Calculated properties

U2CoC2 in No. 139; DFT-LDA; lowest zone-center optical phonon frequency (negative if imaginary) 82.95 1/cm
Pb2Cd2SnSe5 in No. 12; MACE-MPA-0 (machine-learned potential); lowest zone-center optical phonon frequency (negative if imaginary) 22.61 1/cm
K6Bi2SC4O16 in Fd-3; DFT (PBEsol); lowest zone-center optical phonon frequency (negative if imaginary) -190.2 1/cm
Rh5MgAl4 in P4/mmm; DFT (PBEsol); lowest zone-center optical phonon frequency (negative if imaginary) 77.46 1/cm
AlNbO4 in P21212, +1% biaxial strain in the (100) plane; DFT (PBEsol); lowest zone-center optical phonon frequency (negative if imaginary) 129.4 1/cm; mean clamped-ion dielectric constant 5.529; static refractive index n(0) averaged over directions 2.351
Mn4Pd8MgZnBi2 in No. 12; r2SCAN meta-GGA; lowest zone-center optical phonon frequency (negative if imaginary) 43.77 1/cm
C28H20F4N6 in No. 11, at 3 GPa; optPBE-vdW (remark: doubtful: the cell isn't fully relaxed); lowest zone-center optical phonon frequency (negative if imaginary) -33.36 1/cm
Y2Pt5P2 in No. 123; PET-OMat-S (machine-learned potential); lowest zone-center optical phonon frequency (negative if imaginary) 62.50 1/cm
ZrNiPdSi2 in No. 119; DFT (PBEsol); lowest zone-center optical phonon frequency (negative if imaginary) 114.9 1/cm
Cu2CdZrTe4 in Aem2; PET-MAD-S 1.6 (machine-learned potential); lowest zone-center optical phonon frequency (negative if imaginary) 23.63 1/cm
MoAl2 in P6422; EAM (force field); lowest zone-center optical phonon frequency (negative if imaginary) -86.10 1/cm
V2MoWS8 in No. 25; rVV10; lowest zone-center optical phonon frequency (negative if imaginary) 24.81 1/cm
HfTa2N in P4/nmm; PET-OMAD-S (machine-learned potential); lowest zone-center optical phonon frequency (negative if imaginary) 69.73 1/cm
C32H30O8S2 in No. 2, at 2 GPa; PET-OMAD-S+D3(BJ) (machine-learned potential); lowest zone-center optical phonon frequency (negative if imaginary) 45.43 1/cm
Au7AgPdSn3 in No. 44; PET-OMat-S (machine-learned potential); lowest zone-center optical phonon frequency (negative if imaginary) 20.74 1/cm
SiO2 in No. 141, +1% uniaxial strain parallel to [100]; DFT (PBEsol); lowest zone-center optical phonon frequency (negative if imaginary) -30.00 1/cm; mean clamped-ion dielectric constant 1.890; static refractive index n(0) averaged over directions 1.375; vs measured: unstrained SiO2 (phase not stated): electronic permittivity 2.3 (from n squared); unstrained SiO2 (quartz, P3121): refractive index 1.544 (optical frequencies)